We ran DFT (PBE) on Ni₃Ir in Pm3̄m, no. 221 and found that its volume is 11.8 Å³ per atom.

We ran SevenNet-0 (machine-learned potential) on ordered NiPtGe₀.₅Si₁.₅ in Pm, no. 6 and found that its bulk modulus is 145 GPa.

When Ag₂PAs₂Br in Pmn2₁, no. 31 is calculated with PET-OMat-S (machine-learned potential), the shear modulus (Hill average) is 8.08 GPa, the Young's modulus (Hill average) is 22.58 GPa, the Poisson's ratio (Hill average) is 0.397, the longitudinal speed of sound in a polycrystal is 3.043 km/s, the transverse speed of sound in a polycrystal is 1.259 km/s and the elastic Debye temperature is 143.4 K.

When a neutral vacant Sn site in ordered Sn₀.₅Si₀.₅O₂ in Cmmm, no. 65 (24-atom cell, from the pure elements) is calculated with DFT (PBE), the defect formation energy is 7.92 eV.

When a (100)-oriented PtPdSi₂ surface in Pmn2₁, no. 31 (5.3 Å film) is calculated with PET-MAD-S 1.6 (machine-learned potential), the surface energy is 1.51 J/m².

We ran DFT (PBEsol) on TaNbN in P3m1, no. 156 and found that its volume is 13.3 Å³ per atom.

We ran DFT (r2SCAN) on ordered In₀.₅Ga₀.₅S₀.₅Se₀.₅ in P6₃mc, no. 186 and found that its mean electron mass is 0.16 electron masses.

We ran SevenNet-0 (machine-learned potential) on Al₂InGa₃Sb₆ in C2, no. 5 and found that its energy of formation is 0.05 eV per atom.

When GeBi₂Sb₂Te₇ in P3m1, no. 156 is calculated with rev-vdW-DF2, the energy of formation is -0.16 eV per atom.

When a neutral vacant Se site (next to 3 Ta) in TaMoSe₄ in P6̄m2, no. 187 (24-atom cell, from the pure elements) is calculated with rev-vdW-DF2, the defect formation energy is 2.62 eV.

When Bi replacing Hf (site 2 of 3) in HfTaCN in P1, no. 1 (1 in 6) is calculated with DFT (PBEsol), the lattice constant a is 3.123 Å, the lattice constant b is 5.442 Å, the lattice constant c is 8.333 Å, the mean distance from the doped site to its 6 nearest neighbours is 2.422 Å and the change in volume per atom is 3.292 %.

We ran HSEsol on a (112̄0)-oriented ordered HgS₀.₅Se₀.₅ surface in P3m1, no. 156 (4.3 Å film) and found that its ionization potential is 6.10 eV.

In experiments on AlN (phase not stated), the electron affinity is 1.9 eV (clean surface, approximate). We ran HSE06@PBE on a (110)-oriented cubic aluminum nitride surface in F4̄3m, no. 216 (7.7 Å film) and found that its electron affinity is 2.86 eV.

When a (112̄0)-oriented AlBN₂ surface in P3m1, no. 156 (8.6 Å film) is calculated with DFT (r2SCAN), the electron affinity is 2.17 eV.

We ran DFT (r2SCAN) on Se replacing Te in B₂CTe in R3m, no. 160 (1 in 7) and found that its density of states within about 0.4 eV of the Fermi level is 0.189 states/eV per atom.

When a neutral C interstitial in Hf2ZrC3 in P-3m1 (24-atom cell, from the pure elements) is calculated with optB88-vdW (remark: doubtful: it includes the strain energy of another functional's geometry), the defect formation energy is 4.16 eV.